Formula & Case & Functional & Remark & Result \\
\hline
a-InGaZnO$_4$ (low density, 4.75 g/cc) & In atom (neighbours O at 2.05, 2.09, 2.09 and 2.15 Å; H at 1.85 Å; nearest metal Ga at 2.91 Å; 1.85 Å from the defect) at interstitial H (charge 0; as H on metal; nearest metals In at 1.8 Å, Ga at 3.0 Å, Ga at 3.6 Å, Zn at 3.6 Å and Zn at 4.3 Å) & LAK on r2SCAN geometries & a learned potential made the glass; the structure isn't a minimum in HSE06; this form is never the stable one in HSE06 & atomic s spin population ρ$_s$ in the PAW sphere -0.031 electrons; p-projected spin density integrated over the atomic PAW sphere -0.013 electrons; local d spin magnetization in the PAW sphere 0.049 electrons \\
α-cristobalite SiO2(101) with 4.9 single silanols per nm² & band of the C-C stretch of CH bonded to two C and Ru (mixed with the skeletal bend at Ru bonded to five C and two O; the lower in wavenumber of 2 such; one mode per cell) at the reacting site after the step O-H* + RuCp2 → O-Ru(C5H5)* + CpH, 1.6 nm² cell & PBEsol & not checked against measurements; the product may have lower forms; rough, from few k-points & infrared intensity per cell, sum of the two in-plane polarizations 1.6 km/mol \\